First-principles data

| Crystal | Symmetry | Functional | Long-wave birefringence by independent particles on HSE06's bands | Long-wave refractive index by independent particles on HSE06's bands | experimental value |
|---|---|---|---|---|---|
| CaBiF6 | R-3 | HSE06 with independent particles, at long wavelengths | 0.009 | 1.52 | - |
| Bi8SiF6 | I4mm | HSE06 with independent particles, at long wavelengths | 0.026 | 3.64 | - |
| manganese metagermanate ilmenite | - | HSE06 with independent particles, at long wavelengths | 0.019 | 1.90 | MnGeO3 (orthopyroxene (enstatite type), Pbca): refractive index = 1.833 (single crystal, at 589 nm, middle principal value) |
| Ba2Ca2Zn3As3F5 | P4/nmm | HSE06 with independent particles, at long wavelengths | 0.052 | 2.63 | - |